A Zn atom (bonded to 4 O; 3.41 Å from the defect) at an O vacancy holding one H (charge -1; as H on metal; the missing O was bonded to 2 In and 1 Zn; nearest metals Zn at 1.8 Å, In at 2.1 Å, In at 2.3 Å, In at 3.3 Å and In at 3.4 Å) in amorphous In-Ga-Zn-O (In:Ga:Zn = 2:1:3) was studied in HSE06 on r2SCAN geometries (remark: such values missed their lab check; a learned potential made the glass; metals trap two of the electrons, and in HSE06 such forms are almost never as stable as charge +1; includes a lasting rearrangement of the glass), where its ⁶⁷Zn quadrupole coupling C_Q (eQV_zz/h) equals 21.0 MHz.

A Zn atom (bonded to 4 O; 3.35 Å from the defect) at interstitial H (charge -1; as a hydroxyl; nearest metals Ga at 2.4 Å, In at 2.4 Å, In at 2.7 Å, Ga at 2.9 Å and In at 2.9 Å) in amorphous In-Ga-Zn oxide (In:Ga:Zn = 5:1:3) was studied in LAK on r2SCAN geometries (remark: such values missed their lab check; a learned potential made the glass; the structure isn't a minimum in HSE06; metals trap two of the electrons, and in HSE06 such forms are almost never as stable as charge +1; includes a lasting rearrangement of the glass), where its ⁶⁷Zn quadrupole coupling C_Q (eQV_zz/h) equals 13.0 MHz.

Within HSE06 on r2SCAN geometries, a Zn atom (bonded to 4 O; 3.71 Å from the defect) at interstitial H (charge -1; as H on metal; nearest metals Ga at 1.6 Å, Zn at 2.1 Å, In at 2.7 Å, Zn at 3.2 Å and Ga at 3.3 Å) in amorphous In-Ga-Zn-O (In:Ga:Zn = 1:3:6) (remark: such values missed their lab check; a learned potential made the glass; usually not the lowest form at this charge; includes a lasting rearrangement of the glass) is found to have a ⁶⁷Zn quadrupole coupling C_Q (eQV_zz/h) of -24.9 MHz.

Within LAK on r2SCAN geometries, a Zn atom (bonded to 4 O; 3.05 Å from the defect) at interstitial H (charge -1; as H on metal; nearest metals Zn at 1.7 Å, Ga at 1.7 Å, Zn at 2.9 Å, Zn at 3.0 Å and In at 3.3 Å) in amorphous In-Ga-Zn-O (In:Ga:Zn = 1:1:2) (remark: such values missed their lab check; a learned potential made the glass; usually not the lowest form at this charge; includes a lasting rearrangement of the glass) is found to have a ⁶⁷Zn quadrupole coupling C_Q (eQV_zz/h) of 33.6 MHz.

Within r²SCAN, a Zn atom (bonded to 4 O at 1.96 to 2.05 Å) in amorphous InGaZnO4 (cooled at 3 K/ps) (defect-free, quenched sample 4) (remark: such values missed their lab check; a learned potential made the glass) is found to have a ⁶⁷Zn quadrupole coupling C_Q (eQV_zz/h) of -22.2 MHz and a quadrupolar asymmetry parameter ηQ of 0.71.

Within r2SCAN with semicore states, a Zn atom (bonded to 4 O at 1.92 to 2.06 Å) in amorphous Ga-Zn mixed oxide with a molar Ga-to-Zn ratio of 1:5 (pristine, quenched model 1) (remark: such values missed their lab check; a learned potential made the glass) is found to have a ⁶⁷Zn quadrupole coupling C_Q (eQV_zz/h) of 25.2 MHz.

Within r²SCAN, a Zn atom (bonded to 4 O; 2.80 Å from the defect) at an O vacancy holding two H (charge +2; as one H on metal and a hydroxyl; the missing O was bonded to 2 Ga and 1 Zn; nearest metals Ga at 1.7 Å, Zn at 1.9 Å, Ga at 2.5 Å, Ga at 3.1 Å and In at 3.5 Å) in amorphous In-Ga-Zn oxide (In:Ga:Zn = 1:3:2) (remark: such values missed their lab check; a learned potential made the glass) is found to have a ⁶⁷Zn quadrupole coupling C_Q (eQV_zz/h) of -19.4 MHz and a quadrupolar asymmetry parameter ηQ of 0.83.

A Zn atom (bonded to 4 O; 3.71 Å from the defect) at an O vacancy holding one H (charge +1; as H on metal; the missing O was bonded to 4 Zn; nearest metals Zn at 1.7 Å, Zn at 2.0 Å, Zn at 2.4 Å, Zn at 2.6 Å and Zn at 3.4 Å) in amorphous In-Zn mixed oxide with a molar In-to-Zn ratio of 1:3 was studied in HSE06 on r2SCAN geometries (remark: such values missed their lab check; a learned potential made the glass; includes a lasting rearrangement of the glass; the sign means little, as η is near 1), where its ⁶⁷Zn quadrupole coupling C_Q (eQV_zz/h) equals 21.0 MHz.

Within r²SCAN, a Zn atom (bonded to 4 O; 3.14 Å from the defect) at interstitial H (charge -1; as a hydroxyl; nearest metals Zn at 2.5 Å, Zn at 2.5 Å, Zn at 2.7 Å, In at 2.9 Å and Zn at 3.1 Å) in amorphous In-Zn mixed oxide with a molar In-to-Zn ratio of 1:2 (remark: such values missed their lab check; a learned potential made the glass; it may ionize in a larger cell; metals trap two of the electrons, and in HSE06 such forms are almost never as stable as charge +1; includes a lasting rearrangement of the glass) is found to have a ⁶⁷Zn quadrupole coupling C_Q (eQV_zz/h) of 38.7 MHz and a quadrupolar asymmetry parameter ηQ of 0.25.

Within HSE06 on r2SCAN geometries, a Zn atom (bonded to 4 O at 1.92 to 2.11 Å) in amorphous In-Zn oxide (In:Zn = 1:1) (defect-free, quenched sample 1) (remark: such values missed their lab check; a learned potential made the glass) is found to have a ⁶⁷Zn quadrupole coupling C_Q (eQV_zz/h) of 24.6 MHz.

A Zn atom (bonded to 4 O; 3.92 Å from the defect) at an O vacancy (charge +2; the missing O was bonded to 4 In; nearest metals In at 2.1 Å, In at 2.2 Å, In at 2.6 Å, In at 2.9 Å and In at 3.5 Å) in amorphous In-Ga-Zn oxide (In:Ga:Zn = 2:1:1) was studied in LAK on r2SCAN geometries (remark: such values missed their lab check; a learned potential made the glass), where its ⁶⁷Zn quadrupole coupling C_Q (eQV_zz/h) equals 20.5 MHz.

Within HSE06 on r2SCAN geometries, a Zn atom (bonded to 4 O at 1.93 to 2.12 Å) in amorphous Ga-Zn mixed oxide with a molar Ga-to-Zn ratio of 1:2 (pristine, quenched model 1) (remark: such values missed their lab check; a learned potential made the glass) is found to have a ⁶⁷Zn quadrupole coupling C_Q (eQV_zz/h) of 19.8 MHz.